Computed values

* amorphous In-Zn-O with In:Zn = 2:1, In atom (neighbours O at 2.12, 2.15, 2.16, 2.17 and 2.19 Å; nearest metal Zn at 3.05 Å; 4.79 Å from the defect) at an O vacancy (charge +1; the missing O was bonded to 2 In and 1 Zn; nearest metals Zn at 2.0 Å, In at 2.0 Å, In at 2.0 Å, In at 3.6 Å and Zn at 3.6 Å): r²SCAN (remark: a learned potential made the glass; the structure isn't a minimum in HSE06; it may ionize in a larger cell; this form is never the stable one in HSE06) net s spin on the atom (in its PAW sphere) 0.002 electrons, net p spin on the atom (in its PAW sphere) 0.000 electrons, net d spin on the atom (in its PAW sphere) 0.000 electrons